DFT results

Formula & Case & Theory & Remark & Core-level Ru 3d5/2 binding energy (from the Fermi level, calibrated to one measured line) [eV] & Core-level Ru 3d5/2 binding-energy shift (relative to the substrate's own line) [eV] \\
\hline
clean (0001) surface of ruthenium & surface Ru atom (bonded to H and 9 Ru, and to C and B of the adsorbate; 0.1 Å above the adsorbate-free surface's top heavy atom; one of 3 alike) beside intact adsorbed BMe3, coverage 0.99 per nm² & RPBE ΔSCF on r2SCAN+rVV10 geometries & its lab check passed, but had no case like this & 279.81 & -0.19 \\